DFT results

Zr4SiC2 [Cmcm] by DFT-HSE06 => volume per atom 16.0 Å3/atom
Sr2Ir2GaGe [P4mm] by BEEF-vdW => volume per atom 23.9 Å3/atom